Formula	System	Method	Remark	Result
OH-terminated amorphous SiO2 (4.1 OH nm⁻²)	gain peak (mostly the antisymmetric C-H stretch of CH3 bonded to N; the lower in wavenumber of 2 such) in the infrared difference spectrum (after less before, reacting groups only, field normal to the surface, 20 cm-1 line width) of the step O-H* + O-Hf(NEtMe)3* → (O)2Hf(NEtMe)2* + HNEtMe (earlier: Hf(NEtMe)4 binds at O-H and loses NEtMe as HNEtMe), 1.5 nm² surface cell	r2SCAN+rVV10	such values missed their lab check in r2SCAN+rVV10; one small patch, and a learned potential made the glass; the product may have lower forms	harmonic frequency ω 2992 1/cm
Si(110) covered with hydrogen except at the reacting site	band of the Si-H stretch of SiH2 bonded to two Si (2 modes per cell) at the reacting site before the step Si2H5* → SiH* + SiH4(g) (at two bonded surface atoms (Si-Si2H5 and Si-H)), 1.3 nm² surface cell	GGA-PBEsol	-	harmonic vibrational frequency (intensity-weighted average) 2119 1/cm